Task: estimate the r2SCAN meta-GGA result for an O atom (bonded to 3 Ga at 1.83 to 1.90 Å) in amorphous Ga-Zn oxide (Ga:Zn = 1:1) (defect-free, quenched sample 6) (remark: such values missed their lab check; a learned potential made the glass).
Answer: ¹⁷O QCC (C_Q) 5.59 MHz and η$_{Q}$ 0.57